First-principles data

compound, method, remark, result
substitutional H on an O site in amorphous indium tungsten oxide (In/W = 5/1), DD-PBE0, "a learned potential made the glass; not checked against measurements; single trapped electrons weren't searched, and may be lower in hybrids; some of its traps are shallow in r2SCAN, and may ionise in a larger cell", "σ[ε(+1/-1)], site-to-site 0.19 eV; site-to-site standard deviation of the +1/-1 thermodynamic transition level, allowing any energy-lowering hop in each charge state 0.23 eV"
an O vacancy in amorphous In-Si oxide (In:Si = 14:1), HSE06, "a learned potential made the glass; not checked against measurements; the RPA puts such levels lower in energy; leaves out sites that trap nothing; some of its traps are shallow in r2SCAN, and may ionise in a larger cell", "σ[ε(+2/0)], site-to-site 0.47 eV; site-to-site standard deviation of the +2/0 thermodynamic transition level, allowing any energy-lowering hop in each charge state 0.33 eV; site-to-site standard deviation of the ε(+2/0) charge-transition level, both charge states at the same site 0.31 eV"